Computed values

Compound  Space group  Case  Theory  Remark  Surface formation energy [J m⁻²]  observed
AsIn2P(110) surface  No. 122  -  r2SCAN+rVV10  -  0.8  -
BiHf2LuPt3Sn2(010) surface  No. 44  -  DFT (r2SCAN)  -  1.6  -
zinc palladium oxide Zn6PdO8  No. 225  (311) slab  DFT (r2SCAN)  may be polar  1.4  -
zinc-blende BeS  F-43m  (110) surface  DFT (r2SCAN)  -  0.7  -
Mg2Al2Si6C7O3  P-3m1  (01-11) surface  r2SCAN+rVV10  -  3.1  -
Lu3Pd4 intermetallic  No. 148  (3-2-12) slab  r2SCAN+rVV10  -  1.6  -
rhodium iridium antimonide RhIrSb  No. 62  (201) slab  DFT (r2SCAN)  -  1.3  -
PaPtAl intermetallic  No. 216  (210) slab  DFT (r2SCAN)  -  1.4  -
TiNbTc intermetallic  No. 156  (01-12) slab  DFT (r2SCAN)  -  2.5  -
magnesium thallium tin arsenide Mg2TlSn2As5  No. 1  (11-1) slab  r2SCAN+rVV10  -  0.8  -
scandium zirconium tin nitride ScZr2SnN2  No. 194  (10-10) slab  DFT (r2SCAN)  -  1.4  -
potassium mercury telluride K16Hg5Te8  No. 123  (102) slab  DFT (r2SCAN)  -  0.2  -
scandium tantalum germanide ScTaGe  No. 189  (30-31) slab  DFT (r2SCAN)  -  1.9  -
sodium cadmium oxide NaCd3O4  No. 65  (010) slab  DFT (r2SCAN)  -  0.6  -
hafnium germanide Hf4Ge3  No. 220  (211) slab  DFT (r2SCAN)  -  1.9  -
Hf4TaC4N  I4/m  (310) surface  DFT (r2SCAN)  -  1.7  -
Ni2CuZn2Ga intermetallic  No. 123  (102) slab, ISPIN = 1  DFT (r2SCAN)  -  1.6  -
thallium iridate (Tl2Ir2O7)  No. 74  (101) slab  DFT (r2SCAN)  -  1.2  -
TlCuZn12S14  P1  (-111) surface  DFT (r2SCAN)  may be polar  0.6  -
BiW2S4Cl2F  P1  (01-2) surface  DFT (r2SCAN)  may be polar  0.5  -
Cd3SSe2(101) surface  No. 9  -  r2SCAN+rVV10  -  0.5  -
diindium trioxide (In2O3)  No. 60  (100) slab  DFT (r2SCAN)  -  1.3  -
cesium tin telluride Cs3SnTe3  No. 15  (111) slab  DFT (r2SCAN)  -  0.2  -
tantalum(IV) carbide (TaC)  No. 194  (10-12) slab  DFT (r2SCAN)  -  2.7  TaC (phase not stated): mean surface energy = 1.29 J/m² (1373 K)
Ag4SiO4  P42/n  (110) surface  DFT (r2SCAN)  -  0.7  -
costibite cobalt sulfoantimonide(110) surface  -  ISPIN = 1  DFT (r2SCAN)  -  0.8  -
(N2O)(SO2F2)2  P1  (113) surface  r2SCAN+rVV10  -  0.1  -
MgHg3Te4  I-42m  (101) surface  r2SCAN+rVV10  perhaps lowered by a distortion  0.3  -
barium calcium oxide BaCa2O3  No. 164  (10-12) slab  DFT (r2SCAN)  -  0.5  -
nickel tin antimonide Ni6SnSb  No. 25  (021) slab, ISPIN = 1  DFT (r2SCAN)  -  1.5  -
BaLa2NO2(0001) surface  No. 164  -  r2SCAN+rVV10  -  1.0  -
lanthanum iridium carbide LaIrC2  No. 76  (111) slab  DFT (r2SCAN)  -  1.3  -